Calculated properties

crystal & symmetry & theory & ΔE_f [eV/atom] \\
\hline
Ga2AlB2P5 & Cm & MS-PBEl & -0.32 \\